{"formula": "Si4Ge3C", "sg": "P-43m, no. 215", "case": "Ge_C^0 defect, vs. pure elements, 64 atoms/cell", "xc": "optB88-vdW", "remark": "doubtful: it includes the strain energy of another functional's geometry", "E_f [eV]": -1.1}
{"formula": "Co3IrSi4", "sg": "R3, no. 146", "case": "V_Co^0 defect, vs. pure elements, 32 atoms/cell", "xc": "rSCAN", "remark": "doubtful: it includes the strain energy of another functional's geometry", "E_f [eV]": 1.0}